tetragonal TiVAl2 (space group P4/mmm, No. 123), (110) surface, 3.8 Å thick / LDA (remark: doubtful: it includes the strain energy of another functional's geometry) / E_surf 2.08 J/m²
Ni4Cu3Al (space group I4/mmm), (100) surface, 5.4 Å film / HSE12s (remark: doubtful: it includes the strain energy of another functional's geometry) / E_surf 1.81 J/m²
Y4AuAl3 (space group P4/mmm), (110) surface, 12.6 Å film / r2SCAN / E_surf 1.12 J/m²
hexagonal BaPd2Ge (space group P63/mmc, No. 194), (11-20) surface, 8.8 Å thick / r2SCAN / E_surf 0.90 J/m²
monoclinic Ba4PbAt4 (space group C2/m, No. 12), (110) surface, 9.6 Å thick / WC (remark: doubtful: it includes the strain energy of another functional's geometry) / E_surf 0.35 J/m²
tetragonal Y5Sn3 (space group I4/mcm, No. 140), (100) surface, 11.9 Å thick / LDA (remark: doubtful: it includes the strain energy of another functional's geometry) / E_surf 1.28 J/m²
orthorhombic FeCoSi (space group Pnma, No. 62), (010) surface, 7.4 Å thick / HSE06 (remark: doubtful: it includes the strain energy of another functional's geometry) / E_surf 1.02 J/m²
pilsenite (Bi4Te3), (11-20) surface, 6.7 Å thick / PBEsol / E_surf 0.46 J/m²
tetragonal Mg4RhNi (space group I422, No. 97), (100) surface, 6.2 Å thick / HSE06 (remark: doubtful: it includes the strain energy of another functional's geometry) / E_surf 1.43 J/m²
hexagonal Mn5Ir (space group P-62m, No. 189), (10-10) surface, 15.1 Å thick / HISS (remark: doubtful: it includes the strain energy of another functional's geometry) / E_surf 2.06 J/m²
rhombohedral Pd3Se2 (space group R32, No. 155), (0001) surface, 7.8 Å thick / r2SCAN (remark: doubtful: it includes the strain energy of another functional's geometry) / E_surf 1.03 J/m²
Hg5S2Se2Te (space group I-4m2), (100) surface, 8.7 Å film / PBEsol / E_surf 0.18 J/m²
monoclinic HfNbCoSi2 (space group C2/m, No. 12), (010) surface, 7.6 Å thick / r2SCAN / E_surf 2.63 J/m²
monoclinic TaW5 (space group C2/m, No. 12), (110) surface, 6.0 Å thick / r2SCAN / E_surf 4.03 J/m²
MgIrAgIn (space group F-43m), (110) surface, 4.6 Å film / PBEsol / E_surf 1.10 J/m²
Ta4CoSi (space group I422), (100) surface, 9.2 Å film / r2SCAN / E_surf 3.30 J/m²